DFT results

r2SCAN predicts that a N–B defect pair (N(i)–B(Ga)) in wurtzite GaN (charge -1, Cs symmetry, local vibrational mode: the 3rd highest of 10, shared by the defect's N and B) has a fraction of the mode's kinetic energy localized on the defect's B atom of 0.29, a fraction of the mode's kinetic energy localized on the defect's N atom of 0.21, a fraction of the mode's kinetic energy on one N atom 1.65 Å from the defect B atom of 0.19, a modal KE fraction (N neighbor, 1.48 Å from defect N) of 0.10, a fraction of the mode's kinetic energy on one N atom 1.69 Å from the defect B atom of 0.08 and a fraction of the mode's kinetic energy on one N atom 1.70 Å from the defect B atom of 0.07.
r2SCAN predicts that a vacancy of Si next to interstitial F in 4H-SiC (space group P63mc) (4H polytype, charge -3, Cs symmetry, local vibrational mode: the only one, mainly a stretch of C-F) (remark: may lie within the host's longitudinal optical band) has a mode KE fraction on one C (1.41 Å from defect F) of 0.60, a fraction of the mode's kinetic energy localized on the defect's F atom of 0.37 and an angle of the mode eigenvector to the crystallographic c axis at the defect's fluorine atom of 69 degrees.
r2SCAN predicts that an O–O defect pair (O(P)–O(P)) in zincblende GaP (charge -2, C1 symmetry, local vibrational mode: the 4th highest of 5) (remark: the cell may be too small; may lie within the host's longitudinal optical band) has a mode kinetic energy fraction on the defect O with the shorter nearest-neighbor O–Ga distance of 0.22, a mode kinetic energy fraction on the top contributor of 3 nearby P atoms of 0.20, a fractional contribution to the mode's kinetic energy from the defect oxygen atom whose nearest gallium neighbour is further away of 0.15, a fraction of the mode's kinetic energy on a nearby P atom (2nd largest contribution among 3 such atoms) of 0.08, a modal KE fraction (nearby P, 3rd highest value of 3) of 0.06 and a mode KE fraction on one Ga (2.02 Å from defect O) of 0.03.